Simulation summary

[transition-state theory on rev-vdW-DF2//r2SCAN+rVV10] bare TiN(100), MoCl5 adsorbed on a full inhibitor layer of thiophene (bound by thiophene → C4H3S* + ½ H2; 3.9 per nm²), 1.78 nm² cell (remark: not checked against measurements; with estimated vibrations): Arrhenius parameter E_a of molecular desorption at 400 °C = 1.98 eV, log10 of the rate coefficient for molecular desorption in s⁻¹ at 250 °C = -0.3, log10 of the rate coefficient for molecular desorption in s⁻¹ at 400 °C = 3.9, log10 of the rate coefficient for molecular desorption in s⁻¹ at 550 °C = 6.6
[HSE06 on r2SCAN geometries] low-density amorphous InGaZnO4 (5.24 g/cm³), O atom (bonded to 3 In and 1 Zn at 2.08 to 2.37 Å), non-defective cell, melt-quench realization 5 (remark: such values missed their lab check; a learned potential made the glass): oxygen-17 quadrupolar coupling C_Q = 4.22 MHz
[r²SCAN] VC [Fm-3m, no. 225], V_C–H complex, H adjacent to 6 V (remark: run without spin, though r2SCAN would give the crystal moments): shortest hydrogen-vanadium distance = 2.19 Å, off-centre distance of hydrogen from the closest ideal carbon site (vacated) = 0.00 Å
[HSE06 on r2SCAN geometries] amorphous In-Ga-Zn oxide (In:Ga:Zn = 2:3:1), In atom (neighbours O at 2.11, 2.11, 2.12, 2.19 and 2.25 Å; nearest metal In at 3.14 Å; 2.17 Å from the defect) at an O vacancy (charge +1; the missing O was bonded to 3 In; nearest metals In at 1.7 Å, In at 2.2 Å, In at 2.3 Å, Ga at 3.1 Å and Zn at 3.4 Å) (remark: not checked against measurements; a learned potential made the glass; this method's Ga and In couplings were 30 to 70% too small in two measured radicals; the isotropic part lacks core polarization; this form is never the stable one in HSE06): ¹¹⁵In hyperfine tensor average (A_xx + A_yy + A_zz)/3 = 385 MHz, principal ¹¹⁵In hyperfine coupling constant of least magnitude = 366 MHz, principal hyperfine parameter A_ii of ¹¹⁵In (second largest in magnitude) = 370 MHz, A_max(¹¹⁵In) (hyperfine principal value of largest magnitude) = 418 MHz
[optB88-vdW//rev-vdW-DF2] incoming O atom adsorbed on Mo(110) with 11.4 O per nm² already on the surface, A = 1.75 nm² (remark: the same calculation in rev-vdW-DF2 missed its lab check on clean surfaces; the layer rearranges into a lower form than its reference): reaction energy of formation from gaseous H2O and gaseous H2 = -1.06 eV
[PBEsol on r2SCAN geometries] CoSi2 [Fm-3m, no. 225], point defect Ru_{i} (remark: not checked against measurements): solution energy of Ru relative to bulk Ru = -0.55 eV
[ωB97M-V//ωB97X-D3(BJ)] gaseous SnH3(OH), name: trihydrido(hydroxo)tin: O 2p character of the vertically ionized orbital = 69 %, H 1s character of the vertically ionized orbital = 25 %, Sn 5p character of the vertically ionized orbital = 4 %, √⟨r²⟩ of the orbital emptied upon vertical ionization = 1.7 Å
[ωB97M-V/SMD//B3LYP-D4] first transition state in the aqueous oxidation of the Si-Si bond of SiF-Si under the dimer of a nine-atom cage cut from Si(100) and capped with H (a cluster model of silicon) by H2O2, 3 further explicit waters, etchant at 1 mol/L, multistep oxidation; at this point: Si-O forms and H transfer: Wiberg bond index of the Si–Si bond to the leaving group = 0.93, partial charge on the central Si from IAO population analysis = 0.75 e, partial charge on the leaving silicon from intrinsic atomic orbital analysis = 0.17 e, Wiberg index of the developing Si···O bond = 0.39
[r2SCAN with semicore states] amorphous oxide with a metal composition of In:Ga:Zn = 1:1:2, Zn atom (bonded to 4 O at 1.89 to 2.01 Å), non-defective cell, melt-quench realization 3 (remark: such values missed their lab check; a learned potential made the glass): electric quadrupole interaction constant C_Q(⁶⁷Zn) = 19.1 MHz
[r²SCAN] Ag [Fm-3m, no. 225], isolated 3.05 nm thick (110) slab, thickness 21 ML, temperature 300 K, current direction [1-10], resolved by atomic-sphere weights: proportion of the total ballistic conductance G_bal in atomic plane 7, counting from the top = 4.8 %, proportion of the total ballistic conductance G_bal in atomic plane 8, counting from the top = 4.8 %, proportion of the total ballistic conductance G_bal in atomic plane 9, counting from the top = 4.8 %, proportion of the total ballistic conductance G_bal in atomic plane 10, counting from the top = 4.8 %, proportion of the total ballistic conductance G_bal in atomic plane 11, counting from the top = 4.8 %
[ωB97X-D3(BJ)] gas-phase oxygen transfer Ir(EtCp) + N2O → IrO(EtCp) + N2: S(TS) − S(separated reactants) at 298 K and 1 bar on the triplet path = -162.1 J/(mol K), change in zero-point energy on going from the free reactants to the triplet transition state = -3.8 kJ mol⁻¹
[r2SCAN+rVV10] wurtzite GaN alloyed with Mg and Mo at 25% and 8.33% of the cation sites, respectively, zero pressure, one Ga32Mg12Mo4N48 SQS: effective CN of N = 3.7, average bond length of N = 1.957 Å
[DD-RSH-CAM] 1T-HfS2 [P-3m1, no. 164], point defect P_{Hf} (remark: this charge state isn't settled): closest phosphorus–sulfur distance, charge state +1 = 2.26 Å, displacement of P from the lattice site in charge state +1 = 0.00 Å, closest phosphorus–sulfur distance, charge state -1 = 2.39 Å, displacement of P from the lattice site in charge state -1 = 0.01 Å
[CCSD(T)//PBE0-D3(BJ)] the gas-phase reaction ZrCl3(NHMe) → ZrHCl3 + HN=CH2 (remark: not checked against measurements): ΔrH(298 K) = 235.3 kJ mol⁻¹
[transition-state theory on optB88-vdW//r2SCAN+rVV10] amorphous HfO2 with 6.7 OH/nm², reaction HfCp(OMe)3 → Hf(C5H5)(OMe)2* + OMe* (HfCp(OMe)3 = (cyclopentadienyl)trimethoxohafnium), 1.19 nm² supercell, gas pressure 10 Pa (remark: r2SCAN+rVV10 missed its lab check on sticking probabilities; a lower path may exist; one patch of a glass that a learned potential made; with estimated vibrations): log10(k/s⁻¹) from the adsorbed state at 250 °C = 1.1
[CCSD(T)//ωB97X-D3(BJ)] BH2 + H channel of gas-phase BH3 dissociation (remark: not checked against measurements): bond dissociation energy D_0 = 4.48 eV
[TASK] O vacancy with added H near the interface of SiO2 on the polar faces of 4H-SiC, depth 0.9 Å from interface 1 into amorphous SiO2, 4H-SiC Si face (0001) (remark: one site in one model; a metastable level in HSE06; the passivant doesn't stay bonded at the defect; the same calculation in HSE06 missed its lab check): defect level (+3/+2) above E_V of 4H-SiC = 0.50 eV
[r2SCAN on HSE06 geometries] BN [F-43m], vacancy of B next to a vacancy of N, charge +2, spin 1, about C3v symmetry, nucleus: B with 4 N at 1.52 to 1.58 Å, 1.52 Å from the atom with the most spin, mean of 6 alike (remark: in a test radical the isotropic part was over 25% off the all-electron value): ¹¹B isotropic HFCC = -8.71 MHz, ¹¹B anisotropic hyperfine constant b (A∥ = a + 2b) = 1.43 MHz
[PBEsol on rescaled r2SCAN geometries] V2N [P-31m, no. 162], interstitial hydrogen (H_{i}) diffusion (remark: not checked against measurements; reaching this path from the most stable site may cost more): 3D migration energy barrier E_m without zero-point correction = 1.32 eV, migration energy E_m for three-dimensional diffusion including r2SCAN ZPE = 1.38 eV
[rev-vdW-DF2] CH3CH2CH2CH2/NiSi(010) (Ni/Si-terminated, axis convention b < a < c): nearest surface Si distance from adsorbate C = 1.92 Å, longest C-C bond length in the adsorbate = 1.53 Å
[PBEsol on r2SCAN geometries] free sheet of graphene, one impact of a neutral 35 eV Ar atom, incident along the normal, aimed at a point 0.1 Å from the middle of the widest gap between the top atoms, on a line that passes 1.32 Å from C at the top and 1.36 Å from C at the top, slab at 0 K, at the moment of the greatest force on the projectile (remark: not checked against measurements; one trajectory, not a mean): potential energy U, with U = 0 for the slab at rest and the projectile infinitely far away = 17.60 eV
[r²SCAN] wurtzite GaN [P63mc, no. 186], interstitial aluminum (Al_{i}) diffusion, path: the lowest for long-range travel within one plane, charge +1 (remark: a rival form or path lies close; not checked against measurements): minimum eigenvalue of ΔP_ij = P_ij(saddle) − ⟨P_ij(ground state)⟩, averaged over orientations, P being the elastic dipole tensor (positive for expansion) = -7.4 eV, second-largest eigenvalue of the migration dipole tensor P_sad − ⟨P_gs⟩, ground state averaged over its orientations, positive sign for dilation = 0.3 eV, largest eigenvalue of ΔP_ij = P_ij(saddle) − ⟨P_ij(ground state)⟩ averaged over orientations (positive for lattice expansion) = 9.0 eV
[B3LYP-D4/C-PCM with 12 explicit outer waters] aqueous [Ti(C6H11NO4)(OH)2], octahedral, singlet, ligand bound by 1 alcohol O, 1 alcohol OH, 1 amine N and 1 carboxyl O, protonated at coordinated alcohol O; ligand, in any protonation state: bicinate: number of hydrogen bonds accepted from outer-sphere water molecules = 6
[PBE0-D3(BJ)//ωB97X-D3(BJ)] the gas-phase ion-pair formation e⁻ + SbI → Sb⁺ + I⁻ + e⁻ (remark: not checked against measurements; an atom's spin-orbit lowering may be too small): thermochemical onset at 0 K = 7.96 eV
[ωB97M-V//ωB97X-D3(BJ)] gaseous Ta(vinyl)Cl4, name: tetrachloro(vinyl)tantalum: cation relaxation energy (E_rearranged − E_neutral geometry) = -1.56 eV, anion energy change on optimisation from the neutral molecule's geometry = -0.28 eV
[rev-vdW-DF2//r2SCAN+rVV10] clean W(110), reaction [S]* + Hf(OtBu)4 → OtBu* + [S]Hf(OtBu)3* (Hf(OtBu)4 = tetrakis(tert-butoxo)hafnium) at a full inhibitor layer of butanethiol (bound by BuSH → C4H9* + S* + ½ H2; 2.7 per nm²), less one molecule per cell,, supercell area of 1.48 nm² (remark: not checked against measurements; from a constrained structure, not a true saddle): E_TS relative to the separated reactants = 0.44 eV, activation barrier relative to the adsorbed state = 1.47 eV
[HSE06] zinc-blende GeSi [F-43m], interstitial Ni (remark: a lower state may be missing; less sure for a partly filled d or f shell; a charge may not be stable; this method missed its lab check): (1+/0) donor level above the valence band = 0.06 eV, (1+/0) donor level below the conduction band = 1.03 eV
[LAK on r2SCAN geometries] In-doped ZnO (P63mc, 2.78% of Zn sites substituted, 1.2×10²¹ cm⁻³), periodic charge-neutral doping, pristine r2SCAN lattice constants, SOC not included (remark: not checked against measurements): free electrons per dopant = 1
[r2SCAN + transition-state theory with r2SCAN vibrations] AlHf [Cmcm, no. 63], Al excess of 0.2 at.% (remark: this method missed its lab check on diffusion in compounds; a lower path may exist): Arrhenius activation energy of the b-axis net-transport diffusion coefficient (not the tracer one) of Hf at 300 °C = 4.27 eV, log₁₀(D_b / cm² s⁻¹) for net Hf transport at 100 °C (non-tracer) = -60.8, log₁₀(D_b / cm² s⁻¹) for net Hf transport at 300 °C (non-tracer) = -40.7, log₁₀(D_b / cm² s⁻¹) for net Hf transport at 400 °C (non-tracer) = -35.1, pre-exponential D_0 for net mass transport of Hf along [010], non-tracer = 0.0007 cm²/s, activation volume ΔV* of the net-transport diffusion coefficient of Hf along b (not the tracer coefficient) = 0.92 atomic volumes
[HSE06 on r2SCAN+rVV10 geometries] sphalerite-type GaN with La occupying 8.33% of the cation sublattice, zero pressure, one Ga44La4N48 SQS (remark: not checked against measurements; sensitive to the k-mesh or electronic state): total energy relative to the wurtzite structure = 23.9 meV per formula unit
[PBE0-D3(BJ)/SMD//B3LYP-D4 with 12 explicit outer waters] [Sr(OH)(H2O)7]⁺(aq) = [Sr(OH)2(H2O)6](aq) + H⁺(aq) (remark: the same calculation in ωB97M-V/SMD missed its lab check; the method's mean absolute error on like measurements is 2.2 log units): dissociation constant (pKa, 25 °C) = 10.9
[ωB97M-V/SMD//B3LYP-D4 with no outer waters] [MoCl2(OH)2(H2O)2]- (solvent: water), octahedral coordination, spin quartet: orbital energy of the HOMO = -7.276 eV, LUMO eigenvalue (state may have diffuse character) = 0.607 eV, continuum solvation energy = -363.0 kJ mol⁻¹, dipole moment (origin at the center of mass) = 13.74 D